According to r2SCAN, AgGa11Sn [C2/m] has an optical absorption per unit volume of a small spherical particle in water between 400 and 700 nm of 3.6 μm²/μm³ and an optical absorption per unit volume of a small spherical particle in water between 700 and 1350 nm of 0.97 μm²/μm³.
According to r2SCAN, orthorhombic Zr-Ag-Zn compound Zr6AgZn5 [Immm, orthorhombic] has an optical absorption per unit volume of a small spherical particle in water between 400 and 700 nm of 14 μm²/μm³ and an optical absorption per unit volume of a small spherical particle in water between 700 and 1350 nm of 5.0 μm²/μm³.